Simulation summary

Formula & Space group & System & Functional & Remark & Result \\
\hline
ordered CdTe0.5Se0.5 & P-4m2 & (001) in-plane biaxial strain of -4.5% & bond-order (force field) & - & lowest optical phonon frequency at Γ (imaginary shown as negative) 75.52 1/cm \\
MnAu2 & I4/mmm & same cell size and shape as BeAu2 & CHGNet 0.3.0 (machine-learned potential) & doubtful: it relaxed to a cell whose proportions differ from the given one's by over 8% & lowest optical phonon frequency at Γ (imaginary shown as negative) 74.42 1/cm \\
W2MoS6 & P3m1 & (0001) in-plane biaxial strain of -1.5% & PET-MAD-S 1.6+D3(BJ) (machine-learned potential) & - & lowest optical phonon frequency at Γ (imaginary shown as negative) 18.34 1/cm \\
hexagonal diamond elemental silicon & P63/mmc & - & rev-vdW-DF2 & - & lowest optical phonon frequency at Γ (imaginary shown as negative) 97.41 1/cm \\
CdZnGeO4 & Pmma & - & PBE & - & lowest optical phonon frequency at Γ (imaginary shown as negative) 37.25 1/cm \\
RuAsP & Pmn21 & -1.5% strain applied along the [001] axis & PET-MAD-S 1.6+D3(BJ) (machine-learned potential) & - & lowest optical phonon frequency at Γ (imaginary shown as negative) 127.6 1/cm \\
BiVO3 & P4mm & - & MACE-MPA-0 (machine-learned potential) & - & lowest optical phonon frequency at Γ (imaginary shown as negative) -99.40 1/cm \\
tricesium bismuthide & Fm-3m & at 2 GPa & LDA & - & lowest optical phonon frequency at Γ (imaginary shown as negative) 53.81 1/cm; Δn (n_e − n_o) 0.000 \\
ordered Cd0.5Zn0.5Se & P3m1 & at 4 GPa & PBEsol & - & lowest optical phonon frequency at Γ (imaginary shown as negative) 31.66 1/cm \\
tin(II) oxide & - & 2D form, strained +2% along both in-plane axes & LDA & - & lowest optical phonon frequency at Γ (imaginary shown as negative) 108.7 1/cm \\
AuCu3-type LuGa3 & - & uniaxially strained by +4.5% along [111], zero transverse strain & PET-OMat-S (machine-learned potential) & - & lowest optical phonon frequency at Γ (imaginary shown as negative) 64.54 1/cm \\
NaSbTe2 & R-3m & - & PBEsol & - & lowest optical phonon frequency at Γ (imaginary shown as negative) 83.23 1/cm \\
barium triselenide & P-421m & +2.25% biaxial strain in (001), no Poisson relaxation & PET-OMAD-S (machine-learned potential) & - & lowest optical phonon frequency at Γ (imaginary shown as negative) 51.15 1/cm \\
AuZn3 & Pm-3m & - & PBE & - & lowest optical phonon frequency at Γ (imaginary shown as negative) 70.98 1/cm \\
cubic perovskite caesium cadmium fluoride & Pm-3m & (001) in-plane biaxial strain of -2% & SevenNet-0 (machine-learned potential) & - & lowest optical phonon frequency at Γ (imaginary shown as negative) 73.78 1/cm \\
Al3P2As & Pmm2 & +2.4% [001]/[100] shear strain & GFN1-xTB (tight binding) & - & lowest optical phonon frequency at Γ (imaginary shown as negative) 63.25 1/cm \\
α-molybdenum(IV) telluride & - & +2% biaxial strain in (0001), no Poisson relaxation & rev-vdW-DF2 & - & lowest optical phonon frequency at Γ (imaginary shown as negative) 23.50 1/cm \\
CuPt-ordered In0.5Ga0.5Sb & - & +2% strain applied along the [11-20] axis & PET-OMat-S (machine-learned potential) & - & lowest optical phonon frequency at Γ (imaginary shown as negative) 30.29 1/cm \\
β-Si3N4 & P63/m & -1.2% biaxial strain in the (0001) plane & MACE-MPA-0+D3(BJ) (machine-learned potential) & - & lowest optical phonon frequency at Γ (imaginary shown as negative) 161.2 1/cm \\
Ga2Cu & P4/mmm & - & PBE & - & lowest optical phonon frequency at Γ (imaginary shown as negative) 31.18 1/cm \\
indium mononitride & F-43m & (001) in-plane biaxial strain of -3% & LDA & - & lowest optical phonon frequency at Γ (imaginary shown as negative) 467.8 1/cm \\
Ca2Hf2SiCl5 & Immm & - & PET-OMAD-S (machine-learned potential) & - & lowest optical phonon frequency at Γ (imaginary shown as negative) 52.31 1/cm \\
FeRu & P4/mmm & +1% uniaxial strain along [100], other dimensions held & PBEsol & doubtful & lowest optical phonon frequency at Γ (imaginary shown as negative) 153.1 1/cm \\
AuLiSe & P4/mmm & - & PBE & - & lowest optical phonon frequency at Γ (imaginary shown as negative) -82.94 1/cm \\